formula & system & theory & remark & 33 component of the piezoelectric stress tensor e [C/m²] & 31 component of the piezoelectric stress tensor e [C/m²] & 15 component of the piezoelectric stress tensor e [C/m²] & effective thin-film piezoelectric coefficient e$_{31}$,f [C/m²] \\
\hline
w-Al$_{0.75}$Sc$_{0.25}$N:Y with Y at 16.7% of cation sites & (0001) film at -2% biaxial strain, one quasi-random Al28Sc12Y8N48 cell, single domain & DFT-PBEsol & not checked against measurements & 2.12 & -0.79 & -0.47 & -2.12 \\